{"compound": "Ti₅PdSb₂", "space_group": "I4/mcm", "method": "HSE", "remark": "doubtful: it includes the strain energy of another functional's geometry", "ΔEf [eV atom⁻¹]": -0.55}
{"compound": "LaZn₃Si", "space_group": "I4mm", "method": "r²SCAN", "ΔEf [eV atom⁻¹]": -0.50}
{"compound": "Y₆MoSb₂", "space_group": "P6̄2m", "method": "BEEF-vdW", "remark": "doubtful: it includes the strain energy of another functional's geometry", "ΔEf [eV atom⁻¹]": -0.52}
{"compound": "tiemannite (mercury(II) selenide)", "measured": "formation enthalpy = -43.3 kJ/mol", "method": "WC", "remark": "doubtful: it includes the strain energy of another functional's geometry", "ΔEf [eV atom⁻¹]": -0.26}
{"compound": "Ti₆C₃S₂", "space_group": "C2/m", "method": "BLYP", "ΔEf [eV atom⁻¹]": -1.17}
{"compound": "InGaS₂Se", "space_group": "Cm", "method": "HSE", "ΔEf [eV atom⁻¹]": -0.69}
{"compound": "Sr₃SiO", "space_group": "Imma", "method": "r²SCAN", "ΔEf [eV atom⁻¹]": -1.50}
{"compound": "ScHf2NiCu2Al3", "space_group": "Amm2", "method": "SOGGA", "remark": "doubtful: it includes the strain energy of another functional's geometry", "ΔEf [eV atom⁻¹]": -0.50}
{"compound": "Mn₃Rh₂Se₈", "space_group": "C2/m", "method": "MACE-MPA-0 (machine-learned potential)", "remark": "not the ground state", "ΔEf [eV atom⁻¹]": -0.43}
{"compound": "MnPt₃", "space_group": "P6₃/mmc", "method": "PET-OMat-S (machine-learned potential)", "ΔEf [eV atom⁻¹]": -0.32}
{"compound": "NbPdSi", "space_group": "P-62m", "method": "HSE", "remark": "doubtful: it includes the strain energy of another functional's geometry", "ΔEf [eV atom⁻¹]": -0.74}
{"compound": "Nb₈Co₁₂GaSiGe₂", "space_group": "P3m1", "method": "GGA-PBEsol", "ΔEf [eV atom⁻¹]": -0.40}